Computed values

Within DFT-r2SCAN, an O atom (bonded to 3 In; 3.23 Å from the defect) at an O vacancy holding one H (charge +1; as H on metal; the missing O was bonded to 1 In, 1 Ga and 1 Zn; nearest metals Ga at 2.0 Å, Zn at 2.0 Å, In at 2.5 Å, Zn at 3.2 Å and In at 3.4 Å) in amorphous InGaZnO4 (remark: such values missed their lab check; a learned potential made the glass) is found to have a ¹⁷O NMR quadrupolar coupling parameter C_Q of 5.08 MHz and an EFG asymmetry parameter η of 0.44.